Simulation summary

When the reaction BCl3(g) → BCl2* + Cl* (dissociative adsorption) at the two atoms of one dimer (bare Ge and bare Ge) on Si(001)-(2×1):H surface, apart from the reacting sites (periodic surface cell, 2.36 nm²) is calculated with r2SCAN+rVV10, the product-state bond length of the newly formed B–Ge bond is 2.05 angstrom and the product-state bond length of the newly formed Cl–Ge bond is 2.20 angstrom.
When the reaction B2H6(g) → BH3* + BH3(g) (dissociative adsorption) at the two atoms of one dimer (bare Ge and bare Ge) on hydrogen-covered Si0.75Ge0.25 (001) surface with 2×1 periodicity, apart from the reaction site, with in-plane lattice constrained to silicon (ε = −1.0%) (periodic surface cell, 2.36 nm²) is calculated with r2SCAN+rVV10 (remark: one random arrangement of the alloy), the product-state bond length of the newly formed B–Ge bond is 2.12 angstrom.
When the reaction BH3(g) → BH2* + H* (dissociative adsorption) at the two atoms of one dimer (bare Ge and bare Ge) on clean Ge(001)-2x1 with its in-plane lattice constant changed by −1.5% (periodic surface cell, 2.48 nm²) is calculated with r2SCAN+rVV10 (remark: other bonds change too), the product-state bond length of the newly formed B–Ge bond is 1.99 angstrom and the product-state bond length of the newly formed H–Ge bond is 1.55 angstrom.